First-principles data

With r2SCAN+SOC, we obtain for the (001) facet of Au2GeSb (Pmmn, orthorhombic) (14.8 Å thick layer) (remark: doubtful) an electronic DOS in a window of about ±0.2 eV centered on the Fermi energy of 0.419 states/eV per atom.

With r2SCAN meta-GGA, we obtain for the (001) surface of NdTiGe (P4/nmm) (7.8 Å film) an electronic DOS in a window of about ±0.2 eV centered on the Fermi energy of 1.190 states/eV per atom, a spin polarization near the Fermi level of 64.42 % and a largest atomic spin magnetic moment of 3.280 μ_B.

With rMS-RPBEl, we obtain for the (11-20) facet of PdNiIn3 (P-3m1, trigonal) (8.9 Å thick layer) an electronic DOS in a window of about ±0.2 eV centered on the Fermi energy of 0.414 states/eV per atom.

Calculations on the (11-20) facet of IrB (P-6m2, hexagonal) (13.6 Å thick layer) with optB86b-vdW yield an electronic DOS in a window of about ±0.2 eV centered on the Fermi energy of 0.449 states/eV per atom.